DFT results

Compound & Space group & System & Method & Remark & Result \\
\hline
GaInScN3 & P3m1 & +2.25% axial strain along [1-100] at fixed cross-section & DFT-PBE & doubtful & static dielectric constant 14.2 \\
MoCoS2Se2 & - & 2D form, uniaxially strained in-plane by -3%, normal to a shortest lattice vector & MACE-MPA-0 (machine-learned potential) & - & energy relative to the unstrained cell 8.674 meV/atom; uniaxial stress, positive in tension -2.916 N/m \\
ordered Ga1.5Al0.5O3 & Cm & +1.5% uniaxial deformation along [001] & GLLB-SC & - & mean electron effective mass 0.32 m_e \\
SnTiS4 & - & 2D form, strained +1.2% along both in-plane axes & PW91 & - & ionization energy 6.55 eV \\
Hf3SnS8 & I-42m & - & WC & - & theoretical band gap 0.96 eV \\
Hf2ZrNbO8 & P2 & - & MACE-MPA-0 (machine-learned potential) & - & lowest optical phonon at the zone centre (negative if imaginary) 79.54 cm⁻¹ \\
PtCu2Al3 & P4/mmm & - & EAM (force field) & - & lowest optical phonon at the zone centre (negative if imaginary) 82.01 cm⁻¹ \\
K2NiF4-type SnBa2O4 & - & - & rigid-ion Morse (force field) & - & lowest optical phonon at the zone centre (negative if imaginary) 86.59 cm⁻¹ \\